Simulation summary

Crystal, Symmetry, Case, Theory, Remark, Electron band mass [m0]
Zn6MgSe7, "R3m, No. 160", "(0001) plane strained biaxially by +1.6%, remaining dimensions unchanged", PBE+D3(BJ), -, 0.10
TaO2Br, "P4/mmm, No. 123", -, PBEsol, doubtful, 0.36
SnGeSi2O8, "Immm, No. 71", uniaxial [100] strain of +2%, LAK, -, 0.32
GeO2, "C2/c, No. 15", -, PBEsol, -, 0.47